DFT results

- PbSnSTe(11-20) slab in R3m, No. 160, 6.5 Å film: r²SCAN+rVV10 ionization potential 4.45 eV